DFT results

At the PBEsol level, the (010) surface of MgSb2 in P21/m (8.1 Å film) shows a mean distance to the nearest neighbour of 2.833 Å, a distance between the film's outermost nuclei of 7.269 Å and a shortest distance between two atoms of 2.792 Å.

According to r2SCAN, the neutral Al(In) defect in AlIn2N6Sc3 in P31m, #157 (36-atom cell, chemical potentials of the pure elements) has a formation energy of -2.4 eV.

According to PBE, the neutral Vac(Li) defect in Li2O6OsPt in R-3, #148 (40-atom cell, chemical potentials of the pure elements) has a formation energy of 3.4 eV.

At the r2SCAN level, MgO4Zn3 in Pmm2, #25 shows a lattice constant a of 3.226 Å, a lattice constant b of 6.438 Å and a lattice constant c of 4.557 Å.

At the r2SCAN level, the (11-20) surface of BaSrO2 in R-3m (3.8 Å film) shows a surface energy of 0.7 J/m².

At the GLLB-SC level, CdF3H5Mg3 in Amm2, #38 shows a mean electron effective mass of 0.59 electron masses.

At the PBEsol level, the Ge(Si) defect (next to 4 Si) in SiSn in P3m1, #156 (1 in every 12 substituted) shows a lattice constant a of 4.211 Å, a lattice constant c of 10.52 Å, a mean distance from the doped site to its 4 nearest neighbours of 2.520 Å and a change in volume per atom of 0.654 %.

At the PBEsol level, AsNbP in C2/m, #12 shows a formation energy of -0.7 eV per atom.

At the PET-OMat-S+D3(BJ) (machine-learned potential) level, a sheet of BiSbTe3 in R-3m (1 layer) shows a formation energy of -0.1 eV per atom.

According to non-SCC DFTB+LJ (tight binding), a 2D sheet of 3R-molybdenum disulfide (4-layer) has a hole mass (harmonic mean over directions) of 0.585 m_e.

At the GFN1-xTB (tight binding) level, P substituting for Se in MoNbS2Se2 in P-6m2 (1 in 8) shows a density of states within about 0.4 eV of the Fermi level of 0.624 states/eV per atom.

According to PBEsol, the (110) surface of Ru2ZnSi in P4/mmm (4.1 Å film) has a density of states within about 0.2 eV of the Fermi level of 1.367 states/eV per atom.